indium bismuthide (space group Immm), +1% axial strain in the [100] direction
functional: PBEsol
a-axis lattice constant: 3.302 Å
lattice constant b: 5.691 Å
cell length c: 6.212 Å
ρ: 9.213 g/cm3
mean NN distance: 3.106 Å
minimum first-shell distance around In: 3.106 Å

SnAlMg6 (space group P-6m2)
functional: PBE
a-axis lattice constant: 6.266 Å
cell length c: 5.156 Å
ρ: 2.761 g/cm3
mean NN distance: 3.100 Å
minimum first-shell distance around Mg: 3.071 Å
distance from magnesium to the furthest atom in its first coordination sphere: 3.195 Å

ReNbS2Se2 (space group P-6m2), -2% axial strain in the [1-100] direction
functional: r2SCAN+D3(BJ)
a-axis lattice constant: 3.310 Å
cell length c: 12.30 Å
ρ: 7.015 g/cm3
mean NN distance: 2.476 Å
minimum first-shell distance around Re: 2.393 Å
distance from rhenium to the furthest atom in its first coordination sphere: 2.406 Å

AgWK2Br6 (space group Fm-3m)
functional: PBEsol
a-axis lattice constant: 10.57 Å
ρ: 4.774 g/cm3
mean NN distance: 2.802 Å
minimum first-shell distance around K: 3.739 Å
distance from potassium to the furthest atom in its first coordination sphere: 3.739 Å

SnGe2Si3N8 (space group Pm), -3% axial strain in the [100] direction
functional: PBEsol
a-axis lattice constant: 7.691 Å
lattice constant b: 3.054 Å
cell length c: 8.003 Å
ρ: 4.610 g/cm3
mean NN distance: 1.772 Å
minimum first-shell distance around Sn: 1.957 Å

PbSiC2 (space group Pmm2)
functional: rev-vdW-DF2
a-axis lattice constant: 2.685 Å
lattice constant b: 3.145 Å
cell length c: 7.474 Å
ρ: 6.821 g/cm3
mean NN distance: 1.902 Å
minimum first-shell distance around C: 1.509 Å

SnSi5C6 (space group C2)
functional: r²SCAN
a-axis lattice constant: 9.972 Å
lattice constant b: 4.471 Å
cell length c: 6.316 Å
ρ: 4.115 g/cm3
mean NN distance: 1.904 Å
conventional-cell β: 108.3 °

Si5C3 (space group Pm), at 6 gigapascals
functional: r²SCAN
a-axis lattice constant: 4.932 Å
lattice constant b: 2.726 Å
cell length c: 6.843 Å
ρ: 3.266 g/cm3
mean NN distance: 1.832 Å
minimum first-shell distance around Si: 1.827 Å

CsNi4F13 (space group I-4)
functional: PBE+U
a-axis lattice constant: 8.702 Å
cell length c: 7.963 Å

germanium phosphide, two-dimensional structure
functional: PBEsol
a-axis lattice constant: 3.616 Å
lattice constant b: 21.16 Å
mean NN distance: 2.346 Å
out-of-plane distance between the outermost atoms: 4.958 Å

GeBi2Sb2Se7 (space group P3m1)
functional: rVV10
a-axis lattice constant: 4.159 Å
cell length c: 22.55 Å
ρ: 6.326 g/cm3
mean NN distance: 2.896 Å
minimum first-shell distance around Sb: 2.856 Å
distance from antimony to the furthest atom in its first coordination sphere: 3.074 Å

ordered Hf0.5Ti0.5Se2 (space group Cmmm)
functional: PBEsol
a-axis lattice constant: 8.802 Å
lattice constant b: 8.891 Å
cell length c: 3.620 Å
ρ: 6.357 g/cm3
mean NN distance: 2.538 Å